According to r2SCAN, dicopper oxide (Cmcm, #63) has a splitting of the top two valence bands of 0.22 eV. According to r2SCAN, Ca2NiN2 (I4/mmm, #139) has a m_n* parallel to the (001) plane of 5.7 m_e and an effective mass of electrons along the crystallographic c axis of 2.2 m_e. At the r²SCAN+rVV10 level, Cs4Ge(P2S6)2 (C2/c) shows a 3p orbital population per S atom (occupied states) of 4.6 and a normalized first moment of the occupied S 3p projected density of states about the VBM of -1.98 eV. According to r²SCAN+rVV10, wurtzite mercury(II) selenide has a Pugh's ductility index (B/G) of 4.34, a speed of longitudinal sound waves of 2.94 km/s, a sound velocity v_T (shear mode) of 1.24 km/s, a Debye-averaged speed of sound of 1.40 km/s, a T_D of 135 K and a minimum lattice thermal conductivity κ_min of 0.32 W m-1 K-1. Experiment gives HgSe (F-43m) a Debye temperature of 151 K.